DFT results

trigonal Hg2STe (space group #156); SevenNet-0 (machine-learned potential); elastic constant C44 5.64 GPa; Poisson's ratio (Hill average) 0.426; longitudinal speed of sound in a polycrystal 2.463 km/s; transverse speed of sound in a polycrystal 0.883 km/s; elastic Debye temperature 94.08 K
tetragonal Sr2HfNbO6 (strontium hafnium niobium oxide) (space group #123); SevenNet-0 (machine-learned potential); elastic constant C44 54.35 GPa; Poisson's ratio (Hill average) 0.305; longitudinal speed of sound in a polycrystal 6.309 km/s; transverse speed of sound in a polycrystal 3.339 km/s; elastic Debye temperature 461.4 K
rhombohedral Hf2Ti2CN3 (space group #160); PET-OMat-S (machine-learned potential); elastic constant C44 165.5 GPa
rhombohedral Bi2Se3 (space group R-3m); MACE-MPA-0+D3(BJ) (machine-learned potential); elastic constant C44 17.24 GPa; Poisson's ratio (Hill average) 0.314
tetragonal ZrLiPb2 intermetallic (space group #129); PET-MAD-S 1.6 (machine-learned potential); elastic constant C44 41.15 GPa
rhombohedral Al4PAs2Sb (space group #160); MACE-MPA-0 (machine-learned potential); elastic constant C44 30.12 GPa; Poisson's ratio (Hill average) 0.309; Vickers hardness (empirical estimate) 5.003 GPa; longitudinal speed of sound in a polycrystal 5.799 km/s; transverse speed of sound in a polycrystal 3.051 km/s; elastic Debye temperature 352.4 K
tetragonal MgZnSi2Sb4 (space group #82); MACE-MPA-0 (machine-learned potential); elastic constant C44 21.64 GPa
rhombohedral LaYAlGaO6 (space group #146); SevenNet-0+D3(BJ) (machine-learned potential); elastic constant C44 44.53 GPa; Poisson's ratio (Hill average) 0.321; longitudinal speed of sound in a polycrystal 6.339 km/s; transverse speed of sound in a polycrystal 3.256 km/s; elastic Debye temperature 486.7 K